r2SCAN+rVV10 gives the band of the O-H stretch of weakly hydrogen-bonded OH bonded to Si (one mode per cell) at the reacting site before the step O-SiMe3* + ZrCp(NMe2)3 → O-Zr(C5H5)(NMe2)2* + SiMe3(NMe2) (earlier: SiMe3(NMe2) binds at O-H and loses NMe2 as HNMe2) on α-cristobalite SiO2(101) with 4.9 single silanols per nm² (1.6 nm² cell) (remark: such values missed their lab check in r2SCAN+rVV10; rough for a hydrogen-bonded group) an anharmonic wavenumber (Morse estimate) of 3497 cm-1.